| Formula | Case | Method | Remark | Result |
|---|---|---|---|---|
| fluorinated silicate glass (SiOF) containing 7 at.% F (Si₃₆F₈O₆₈ cell) | one N2 molecule, bottleneck site of one supercell, within a ring formed by 9 Si and 9 O atoms, centred 1.68 Å from the closest atom of the undistorted network, shortest contact N···F = 2.48 Å | PBE0-D3(BJ) on r2SCAN+rVV10 geometries | not checked against measurements; the glass is a bond-switching model | permeation barrier (highest point on the lowest-barrier path through the glass, relative to the free gas) 1.00 eV; diffusion barrier (highest point on the lowest-barrier path through the glass, relative to the lowest-energy site) 1.27 eV |
| (Mg, Hf)-codoped w-Al₀.₇₅Sc₀.₂₅N with Mg on 8.33% and Hf on 8.33% of cation sites | cell and ions relaxed to zero stress, single Al₂₈Sc₁₂Hf₄Mg₄N₄₈ SQS cell | PBEsol | - | piezoelectrically stiffened longitudinal sound velocity along the c axis 7.49 km s⁻¹ |